First-principles data

La6In2Ga (P-62m, #189) was studied in r2SCAN meta-GGA, where its La 5d orbital occupancy per atom equals 2.1, its DOS-weighted average of E − E_F over occupied La 5d states equals -1.13 eV, its La 4f orbital occupancy per atom equals 0.1, its DOS-weighted average of E − E_F over occupied La 4f states equals -0.70 eV, its In 5s orbital occupancy per atom equals 1.2 and its DOS-weighted average of E − E_F over occupied In 5s states equals -5.12 eV. Within r2SCAN meta-GGA, Na2Ag2HfSe4 (C2/m, #12) is found to have an Ag 4d orbital occupancy per atom of 9.8, a mean energy of the filled silver 4d states measured from the valence band edge of -4.13 eV, a Hf 5d orbital occupancy per atom of 2.6, a Se 4p orbital occupancy per atom of 4.9 and a mean energy of the filled selenium 4p states measured from the valence band edge of -2.89 eV. Within r2SCAN+rVV10, C7H6BrN3O (P-1, #2) is found to have a N 2p orbital occupancy per atom of 3.5, a mean energy of the filled nitrogen 2p states measured from the valence band edge of -5.57 eV, a Br 4p orbital occupancy per atom of 5.0 and a mean energy of the filled bromine 4p states measured from the valence band edge of -2.93 eV. Within r2SCAN meta-GGA, KPb2OsO6 (P21/c, #14) is found to have a K 3p orbital occupancy per atom of 5.9, a DOS-weighted average of E − E_F over occupied K 3p states of -13.29 eV, a Pb 6s orbital occupancy per atom of 1.7, a DOS-weighted average of E − E_F over occupied Pb 6s states of -6.72 eV, a Pb 6p orbital occupancy per atom of 0.9 and a DOS-weighted average of E − E_F over occupied Pb 6p states of -4.03 eV. Tl3NpI2Br6 (C2/m, #12) was studied in r2SCAN+U, where its I 5p orbital occupancy per atom equals 5.2, its mean energy of the filled iodine 5p states measured from the valence band edge equals -1.45 eV, its Br 4p orbital occupancy per atom equals 5.3 and its mean energy of the filled bromine 4p states measured from the valence band edge equals -2.31 eV. NbRh5Zn4 (P4/mmm, #123) was studied in r2SCAN meta-GGA, where its Nb 4d orbital occupancy per atom equals 4.0, its DOS-weighted average of E − E_F over occupied Nb 4d states equals -3.64 eV, its Rh 4d orbital occupancy per atom equals 8.6, its DOS-weighted average of E − E_F over occupied Rh 4d states equals -2.48 eV, its Zn 3d orbital occupancy per atom equals 10 and its DOS-weighted average of E − E_F over occupied Zn 3d states equals -6.92 eV. Within r2SCAN meta-GGA, La4Ni2Hg3 (P2/m, #10) is found to have a Hg 5d orbital occupancy per atom of 9.8 and a DOS-weighted average of E − E_F over occupied Hg 5d states of -7.60 eV. SrCuVTe3 (P21/m) was studied in r2SCAN+rVV10, where its Te 5p orbital occupancy per atom equals 4.9 and its DOS-weighted average of E − E_F over occupied Te 5p states equals -2.77 eV.